First-principles data

O2/Pt(111), clean surface, associative (non-dissociative) adsorption at 0.94 nm⁻²
functional: RPBE
shortest bond length between an O atom of the adsorbate and an Pt atom of the surface: 2.03 Å